Simulation summary

At the rev-vdW-DF2 level, GaIrSr2 in R3m, #160 shows a mass density of 5.65 g cm⁻³, a decomposition energy ΔEd (compound minus competing phases) of -17 meV atom⁻¹ and a density of states at the Fermi level of 0.65 per eV per atom.

According to PBEsol, CuSr in P6_3/mmc, #194 has a resistivity of a square wire of width 8 nm at room temperature of 22.8 micro-ohm cm.

According to r2SCAN+rVV10, Ta8Co in I4/mmm (remark: the magnetic order is undecided) has a magnetic moment per atom of 0.04 μB/atom.

According to r2SCAN, a (101)-oriented surface of InPdSr in Pnma, #62 has a work function of 2.71 eV.

At the r2SCAN level, ZnTc2Zr3 in P-3m1, #164 shows an intrinsic resistivity at 300 K of 18.1 micro-ohm cm.

According to r2SCAN, Ti3ON in Pm, #6 has an average volume per atom of 11.7 Å³/atom.

At the r2SCAN, for the best-conducting or the mean polarisation level, Sc4RhIn in F-43m (remark: above a zero of ε1 at 1.70 eV that is too damped to count) shows a lowest plasmon excitation energy (polarization-averaged or polarized along the best-conducting direction) of 12.72 eV.

At the HSEsol level, AuAsO4 in C2/c, #15 shows a heat of formation of -0.77 eV atom⁻¹.

According to r2SCAN, Sc4C2S in Cmcm, #63 has a largest local moment of 0.15 Bohr magnetons, a μ_0M_s of 0.00 T, a magnitude of the spin polarisation P at the Fermi energy of 0.00 % and an energy of the lowest non-ferromagnetic order relative to the ferromagnetic state of -8 meV per magnetic atom.

According to r2SCAN, a (001)-oriented surface of InMnAgTe3 in I-42d, #122 has an E_surf of 0.48 J m⁻².

At the r2SCAN+rVV10 level, Ho2O2CN2 in P-3m1, #164 shows a heat of formation of -2.48 eV atom⁻¹.

At the r2SCAN+rVV10 level, GaSb3Se6 in P2_1/m, #11 shows an average volume per atom of 27.4 Å³/atom.

At the r2SCAN+rVV10 level, a (210)-oriented surface of NaB3H8 in Pmn2_1, #31 shows an E_surf of 0.23 J m⁻².

According to HSE06+D3, LaI2Br in Cmcm, #63 (temperature: 300) has a lattice thermal conductivity along the most conductive direction at room temperature from the Boltzmann transport equation with HSE06 of 2.75 W/m·K, an average isotopically pure lattice thermal conductivity at room temperature (BTE, HSE06) of 2.09 W/m·K, a four-phonon scattering rate normalized to the total rate for heat-carrying phonons at room temperature (BTE at the HSE06 level) of 7.0 %, a phonon mean free path at which the normalized cumulative κL reaches 0.5 (BTE with HSE06, T = 300 K) of 16.9 nm, a HSE06 lattice thermal conductivity in the a direction at room temperature from the phonon BTE of 2.65 W/m·K and a lattice thermal conductivity along the b axis at room temperature from the Boltzmann transport equation with HSE06 of 0.87 W/m·K.

According to HSE06, Bi2LaO4Cl in P4/mmm, #123 has a magnetic moment per atom of 0.00 μB/atom.

At the r2SCAN+rVV10 level, a (100)-oriented surface of tetragonal TlSe shows an E_surf of 0.34 J m⁻².

At the r2SCAN level, ZrNbSb in Pnma shows a mass density of 8.08 g cm⁻³, a decomposition energy ΔEd (compound minus competing phases) of 7 meV atom⁻¹, a cohesive energy of 5.51 eV atom⁻¹ and a density of states at the Fermi level of 0.45 per eV per atom.

At the r2SCAN level, In2Ba4Te2Se5 in P4/mbm, #127 shows a heat of formation of -1.72 eV atom⁻¹.

At the r2SCAN+rVV10 level, Sb2OSeS in C2/m, #12 shows a bulk elastic modulus of 27 GPa.

According to Boltzmann transport with scattering in proportion to the density of states (r2SCAN's bands fitted to HSE06's, with spin-orbit coupling), Sb2TeSe2 in R-3m, #166 (temperature: 300, bands: hse06, doping: 19) has a Seebeck coefficient at room temperature and an electron concentration of 10¹⁹ cm⁻³ (scattering rate proportional to the DOS) of -66 μV K⁻¹ and a thermopower at room temperature for 10¹⁹ cm⁻³ hole doping with a scattering rate proportional to the density of states of 106 μV K⁻¹.

At the r2SCAN+rVV10 level, a (11-2)-oriented surface of double perovskite ZrMgLa2O6 shows an E_surf of 1.47 J m⁻².

At the r2SCAN level, the (010) surface of P2O5 in Fdd2 shows an E_surf of 0.87 J m⁻².

According to r2SCAN, Ni4SrO8 in R-3m, #166 has a heat of formation of -1.38 eV atom⁻¹.

At the Boltzmann equation in PET-MAD, on a structure that the potential relaxed and DFT didn't level, Zn2SiSe4 in I-4, #82 (temperature: 300) shows a ratio of coherences' conductivity κC to total lattice thermal conductivity at room temperature (Boltzmann equation, machine-learned force field) of 0.86 %, a relative weight of the four-phonon channel in the scattering of phonons that carry heat, from MLIP-based Boltzmann transport at room temperature of 6.2 %, a phonon MFP at 50% of cumulative κL at room temperature from the Boltzmann transport equation with an MLIP of 91.1 nm, a κL along a at room temperature (MLIP, BTE) of 7.75 W/m·K, a lattice thermal conductivity along the b axis at room temperature from the Boltzmann transport equation with a machine-learning potential of 7.75 W/m·K and a lattice thermal conductivity along [001] at room temperature obtained by solving the BTE with MLIP force constants of 6.38 W/m·K.